[r²SCAN] InAs (F-43m, No. 216), under negative hydrostatic pressure: distance between the In-As neighbours that the load stretches most (at 10% mean linear strain) = 2.910 Å, distance between the In-As neighbours that the load stretches most (at 12% mean linear strain) = 2.963 Å, distance between the In-As neighbours that the load stretches most (at 14% mean linear strain) = 3.016 Å, distance between the In-As neighbours that the load stretches most (at 16% mean linear strain) = 3.069 Å, distance between the In-As neighbours that the load stretches most (at 18% mean linear strain) = 3.122 Å